First-principles data

r²SCAN gives Al2 O9 Sr4 Tl1 (I4/mmm) a transport spin polarisation of -39 %.

r²SCAN predicts that Cd1 Mg2 N4 W1 (Pmn2_1) has a nearest-neighbour bond length d(W–N) of 1.86 Å, a nearest-neighbour bond length d(Mg–N) of 2.07 Å and a nearest-neighbour bond length d(Cd–N) of 2.25 Å.

r2SCAN+rVV10 gives Au2 Bi1 Sb2 (R-3m) a mean atoms-in-molecules (AIM) basin volume for Au of 26.6 Å^3, a mean atoms-in-molecules (AIM) basin volume for Bi of 25.4 Å^3 and a mean atoms-in-molecules (AIM) basin volume for Sb of 28.5 Å^3.

r²SCAN gives Ag1 Al1 La1 (C2/m) an Al–Al nearest-neighbor distance of 2.61 Å, a nearest-neighbour bond length d(Ag–Al) of 2.71 Å and a nearest-neighbour bond length d(La–Ag) of 3.20 Å.